Calculated properties

With r2SCAN, we obtain for the 193Ir Mössbauer spectrum of NiIr2Ge3 [R-3c] an Ir Mössbauer ΔEQ of -3.71 mm/s, a Vzz at the Ir nucleus of -24.1 ×10²¹ V/m² and an iridium electric field gradient (EFG) asymmetry parameter of 0.00.
Calculations on 193Ir Mössbauer spectroscopy of Mg6Ir2Cu [P-3m1] with r2SCAN yield an Ir Mössbauer ΔEQ of -0.53 mm/s, a Vzz at the Ir nucleus of -3.47 ×10²¹ V/m² and an iridium electric field gradient (EFG) asymmetry parameter of 0.00.
With r2SCAN, we obtain for 193Ir Mössbauer spectroscopy of Y6NiIr [Pmc21] an Ir Mössbauer ΔEQ of 4.54 mm/s, a Vzz at the Ir nucleus of 27.6 ×10²¹ V/m² and an iridium electric field gradient (EFG) asymmetry parameter of 0.64.
Calculations on 193Ir Mössbauer spectroscopy of Sc2IrAl3 [P63/mmc] with r2SCAN yield an Ir Mössbauer ΔEQ of 0.48 mm/s, a Vzz at the Ir nucleus of 3.13 ×10²¹ V/m² and an iridium electric field gradient (EFG) asymmetry parameter of 0.00.